Simulation summary

Task: estimate the DFT (LDA) result for cesium tetrafluoroaluminate (space group P4/mmm, #123).
Answer: calculated band gap 7.15 eV

Q: What does DFT-PBEsol give for CrOs3Al2 (space group Cmmm, #65)?
A: The density of states within about 0.2 eV of the Fermi level is 0.804 states/eV per atom, the spin polarisation near the Fermi level is 40.82 %, the largest spin moment on one atom is 0.847 μB, the magnetocrystalline anisotropy (positive for an easy axis) is 0.007 meV/atom, the magnetocrystalline anisotropy per volume (positive for an easy axis) is 0.087 MJ/m³ and the orbital moment of the most magnetic element is 0.035 μB.

Q: What does SevenNet-l3i5 (machine-learned potential) give for Ti3MoCo2Cu2 (space group P4mm, #99)?
A: The lowest optical phonon at the zone centre (negative if imaginary) is -43.11 cm⁻¹.

Task: estimate the DFT-r2SCAN result for Cs2NaSbO4 (space group I-4, #82) (remark: doubtful).
Answer: hole mass (harmonic mean over directions) 3.317 m_e

Q: What does GFN1-xTB (tight binding) give for Ga8P7Sb (space group I-42m) (+0.8% biaxial strain in the (001) plane)?
A: The energy relative to the unstrained cell is 0.900 meV/atom and the mean in-plane stress, positive in tension is 0.778 GPa.

Q: What does OFR2 give for Ba2Sr2Zn (space group I4/mmm, #139) (uniaxial strain ∥ [100]: +1.5%)?
A: The density of states within about 0.2 eV of the Fermi level is 1.248 states/eV per atom.

Q: What does DFT-r2SCAN give for zircon lutetium orthovanadate (uniaxial strain ∥ [110]: -0.5%)?
A: The energy relative to the unstrained cell is 0.177 meV/atom and the uniaxial stress, positive in tension is -0.425 GPa.

Task: estimate the DFT (LDA) result for Au6InSn (space group Pmmm, #47) (remark: doubtful: it includes the strain energy of another functional's geometry).
Answer: energy relative to the I4/mmm order 5.865 meV/atom

Q: What does PBEsol+SOC give for CeCo2Ga2 (space group I4/mmm, #139)?
A: The magnetic moment is 0.00 μB per atom.

Task: estimate the DFT-r2SCAN result for In2B2NAs3 (space group Amm2, #38) (under 9 GPa pressure).
Answer: lattice constant a 2.750 Å, lattice constant b 7.069 Å, lattice constant c 13.05 Å, density 6.418 g/cm³, mean distance to the nearest neighbour 2.011 Å and shortest distance from N to its first shell of neighbours 1.496 Å

Q: What does DFT-PBEsol give for Co3PdNi4 (space group C2/m)?
A: The lattice constant a is 7.942 Å, the lattice constant b is 3.499 Å, the lattice constant c is 7.025 Å, the density is 9.808 g/cm³, the mean distance to the nearest neighbour is 2.432 Å and the β of the conventional cell is 116.0 °.

Task: estimate the HISS result for Nb2PdS4 (space group C2/m, #12).
Answer: density of states within about 0.2 eV of the Fermi level 0.176 states/eV per atom